Crystal	Case	Method	Remark	Thermochemical threshold energy at 0 K [eV]
gas-phase dissociative electron attachment e⁻ + SnH2(OMe)2 → SnH(OMe)2⁻ + H	-	CCSD(T)//ωB97X-D3(BJ)	not checked against measurements	0.52
the gas-phase dissociative electron attachment e⁻ + W(vinyl)Cl5 → WCl5 + C2H3⁻	-	B2GP-PLYP-D3(BJ)//ωB97X-D3(BJ)	not checked against measurements	1.02
gas-phase dissociative electron attachment e⁻ + InCl2(OPh) → InCl(OPh) + Cl⁻	-	PBE0-D3(BJ)//ωB97X-D3(BJ)	not checked against measurements	0.04
the gas-phase dissociative electron attachment e⁻ + CoBr(CO)3 → Co(CO)3 + Br⁻	-	r²SCAN-D4//ωB97X-D3(BJ)	not checked against measurements; a ground state's spin is unsure	-0.45
gas-phase dissociative ionization e⁻ + HtBu-amd → tBu-amd⁺ (rearranged) + H + 2 e⁻	parent molecule: N,N'-di-tert-butylacetamidine	B2GP-PLYP-D3(BJ)//ωB97X-D3(BJ)	this method's mean absolute error is over its lab check's limit	9.23
gas-phase electron–WO2Br2 collision process yielding the WOBr2⁺ fragment ion, a neutral O atom and 2 free electrons	-	B2GP-PLYP-D3(BJ)//ωB97X-D3(BJ)	not checked against measurements	15.63
gas-phase dissociative electron attachment e⁻ + MoO2Cl(NEtMe) → MoO2(NEtMe)⁻ + Cl	-	B2GP-PLYP-D3(BJ)//ωB97X-D3(BJ)	not checked against measurements	3.06
gas-phase dissociative ionization e⁻ + SeEtF → SeF⁺ + C2H5 + 2 e⁻	-	B2GP-PLYP-D3(BJ)//ωB97X-D3(BJ)	not checked against measurements	12.37
gas-phase electron-impact dissociative ionization e + SnH(CF3) → SnH⁺ + CF3 + 2e	-	ωB97M-V//ωB97X-D3(BJ)	not checked against measurements	9.68
the gas-phase dissociative ionization e⁻ + RhMe(CO)2 → Rh(CO)2 + CH3⁺ + 2 e⁻	-	ωB97M-V//ωB97X-D3(BJ)	not checked against measurements	12.01
gas-phase electron-impact dissociative ionization e + FeF2(CO) → FeF2⁺ + CO + 2e	-	PBE0-D3(BJ)//ωB97X-D3(BJ)	not checked against measurements	11.23
gas-phase DEA reaction SbOBr2 + e⁻ → SbBr2⁻ + O	-	B2GP-PLYP-D3(BJ)//ωB97X-D3(BJ)	not checked against measurements; a ground state's spin is unsure	0.84
the gas-phase dissociative ionization e⁻ + ZrF4(CO) → ZrF4⁺ + CO + 2 e⁻	-	PBE0-D3(BJ)//ωB97X-D3(BJ)	not checked against measurements	13.92
H⁺ fragment ion production via e⁻ + CHFClBr → CFClBr + H⁺ + 2e⁻ in the gas phase	-	CCSD(T)//ωB97X-D3(BJ)	-	17.73
electron-impact fragmentation of W(CF3)Cl5 gas into the anion WCl5⁻ and the cation CF3⁺	-	PBE0-D3(BJ)//ωB97X-D3(BJ)	not checked against measurements	6.58
gas-phase electron-impact dissociative ionization e + AsH2(NH2) → AsH2⁺ + NH2 + 2e	-	ωB97M-V//ωB97X-D3(BJ)	not checked against measurements	12.00
gas-phase electron–ScCl3(OH2) collision process yielding the ScCl2(OH2)⁺ fragment ion, a neutral Cl atom and 2 free electrons	-	ωB97M-V//ωB97X-D3(BJ)	not checked against measurements	11.48
gas-phase DEA reaction CH2ClI + e⁻ → CH2I⁻ + Cl	-	ωB97M-V//ωB97X-D3(BJ)	not checked against measurements	2.27
electron-impact ion-pair formation from gas-phase SiH2(CO) giving SiH(CO)⁺ and H⁻	-	r²SCAN-D4//ωB97X-D3(BJ)	not checked against measurements	10.75
the gas-phase dissociative electron attachment e⁻ + BF3(PMe3) → BF3⁻ + PMe3	-	r²SCAN-D4//ωB97X-D3(BJ)	not checked against measurements	1.16
gas-phase dissociative ionization e⁻ + tBuOH → CH3C(CH2)(CH3)OH⁺ (rearranged) + H + 2 e⁻	parent molecule: tert-butanol	CCSD(T)//ωB97X-D3(BJ)	-	10.28
gas-phase DEA reaction AsOF + e⁻ → AsF⁻ + O	-	CCSD(T)//ωB97X-D3(BJ)	not checked against measurements	4.59
gas-phase dissociative ionization e⁻ + SiEt(OMe) → Si(OMe)⁺ + C2H5 + 2 e⁻	-	CCSD(T)//ωB97X-D3(BJ)	not checked against measurements	9.17
Cl⁻ production by DEA to gas-phase Se(CF3)Cl with Se(CF3) as the neutral fragment	-	CCSD(T)//ωB97X-D3(BJ)	not checked against measurements	-0.97